Li2SiO3 (Cmc21), +3.6% uniaxial strain along [010] / DFT (LDA) / ΔE vs. the undeformed cell 4.250 meV atom⁻¹ / stress along the uniaxial loading direction (positive for tension) 3.975 GPa
orthorhombic Zr2TiPd2Si3 (zirconium titanium palladium silicide) (Cmc2_1, no. 36) / r²SCAN+rVV10 / average volume per atom 16 A^3/atom
cubic ScCu4Sn intermetallic (F-43m, no. 216) / DFT-PBEsol / mean density of states in a window of roughly ±0.2 eV centred on E_F 0.674 states/eV per atom
hexagonal Hf6SnBi2 intermetallic (P-62c, no. 190) / PET-MAD-S 1.6 (machine-learned potential) / polycrystalline shear modulus in the Voigt-Reuss-Hill approximation 45.39 GPa / E_VRH 120.2 GPa / highest Γ-point phonon frequency of the simulation cell 204.0 cm^-1 / Poisson's ratio ν_H in the Hill approximation 0.325 / aggregate compressional wave velocity V_P 3.663 km/s / transverse wave speed c_T in a polycrystalline solid 1.866 km/s